DFT results

crystal; symmetry; system; functional; remark; result
La2Zn5Ga3; P-4m2; -; r2SCAN+SOC; doubtful; N(E) within ~0.2 eV of EF 0.326 states/eV per atom
TaMoIrRh; Pmmm; on the lattice of WMoIrRh; OFR2; -; N(E) within ~0.2 eV of EF 0.765 states/eV per atom
Fe5Ir; Cmmm; external pressure of 2.5 GPa; r²SCAN; -; "N(E) within ~0.2 eV of EF 0.504 states/eV per atom; spin polarization near the Fermi level -38.18 %; maximum local spin moment 2.837 μB"
Sr2Cr2O5; Pmmm; without spin polarization; DFT-LDA; doubtful; N(E) within ~0.2 eV of EF 0.672 states/eV per atom
TiNi2Sb; Fm-3m; lattice parameters set to ZrNi2Sb values; DFT-LDA; -; "N(E) within ~0.2 eV of EF 0.603 states/eV per atom; avg. Fermi velocity vF 3.695 10⁵ m/s; maximum local spin moment 0.000 μB"
CrCo3S4; P-43m; +2% biaxial strain parallel to (001), zero out-of-plane strain; GGA-PBEsol; doubtful: the average over energy may be far from the value at the Fermi level itself, and can even change the other way; N(E) within ~0.2 eV of EF 0.899 states/eV per atom
Mg2Y3Sn; P-3m1; (0001) biaxial strain, ε = -1.2%; r²SCAN; -; "N(E) within ~0.2 eV of EF 0.590 states/eV per atom; E_strain 3.391 meV/atom; mean in-plane stress σ∥ (positive = tensile) -1.735 GPa"
TaWGe; P-62m; -; HSE; -; N(E) within ~0.2 eV of EF 0.231 states/eV per atom
TaZnTl2; P4/mmm; -; BEEF-vdW; -; "N(E) within ~0.2 eV of EF 0.683 states/eV per atom; avg. Fermi velocity vF 4.633 10⁵ m/s"
BaRh3Pb2; P6/mmm; -; r2SCAN-L; -; N(E) within ~0.2 eV of EF 0.448 states/eV per atom
Zr3HfCN3; P4/mmm; -; r²SCAN; -; N(E) within ~0.2 eV of EF 0.287 states/eV per atom
Y3PdIn5; P-62m; +1.5% uniaxial strain along [1-100]; optPBE-vdW; -; N(E) within ~0.2 eV of EF 0.347 states/eV per atom
CrMoPAs3; Cm; lattice parameters set to WMoPAs3 values; HSE; -; N(E) within ~0.2 eV of EF 0.126 states/eV per atom
Nb3C; Cmcm; -; r2SCAN+rVV10; -; N(E) within ~0.2 eV of EF 0.447 states/eV per atom
VCd3; Pm-3m; -; SCAN; not the ground state; "N(E) within ~0.2 eV of EF 0.635 states/eV per atom; avg. Fermi velocity vF 5.007 10⁵ m/s; spin polarization near the Fermi level 24.80 %; maximum local spin moment 2.731 μB"
Mo2RhPt; Cmmm; -; r²SCAN; -; "N(E) within ~0.2 eV of EF 0.677 states/eV per atom; avg. Fermi velocity vF 4.925 10⁵ m/s; modulus of rigidity (Hill average) 159.8 GPa; E_VRH 405.9 GPa; νH 0.270; polycrystalline longitudinal sound velocity 6.087 km s⁻¹"